At the hybrid DFT (HSE06) level, V_O + H near the interface of o-Hf0.5Zr0.5O2(100) on amorphous SiO2 (1.9 Å into the amorphous SiO2 from interface 1) (remark: one site in one model; not checked against measurements) shows a binding energy (positive if bound) relative to interstitial H 2.8 Å into the amorphous SiO2 (Fermi level at the CBM of orthorhombic Hf0.5Zr0.5O2) of 0.51 eV.